Q: What does r²SCAN+rVV10 give for Sr₃Ag₈TiNb₃O₁₃ (#5)?
A: The crystal density is 6.82 g cm⁻³, the E_hull (compound itself excluded from the hull) is 48 meV atom⁻¹, the cohesive energy of the solid is 5.59 eV/atom and the total density of states (TDOS) at EF is 0.09 per eV per atom.